Computed values

rev-vdW-DF2 with HSE06 band edges gives an Y atom occupying an In lattice site (YIn) in InAl3P4 (No. 215) (an ordered alloy, with the pure elements as reservoirs) (remark: not checked against measurements) a formation energy with Fermi level in mid gap of -0.82 eV and a most stable charge with Fermi level in mid gap of 0.00 e.
rev-vdW-DF2 with HSE06 band edges gives a Br atom occupying a Sb lattice site (BrSb) in Al8SbAs7 (No. 216) (an ordered alloy, with the pure elements as reservoirs) (remark: not checked against measurements) a formation energy with Fermi level in mid gap of 0.10 eV and a most stable charge with Fermi level in mid gap of 2 e.